Computed values

1. interstitial Y in a-SiCN:H with 21 at.% H, charge +1, mean over cells: r2SCAN (remark: the glass is a bond-switching model; the guest binds to a flaw of the glass in some cells) Bader net charge q_B of Y at the initial site of the migration path 2.03 e, N↑ − N↓ in the initial state of migration 0.0 μB, nearest-neighbor distance of Y in the initial state of migration 2.12 Å, network deformation energy of the glass in the initial configuration of the diffusion hop 3.66 eV
2. wurtzite AlN [P6_3mc, no. 186], complex formed by interstitial H and an Y-for-Al substitution, charge -1, atom: Y with 1 H at 1.96 Å and 5 N at 2.18 to 2.92 Å, part of the defect: r2SCAN ground-state Bader charge of Y 1.94 e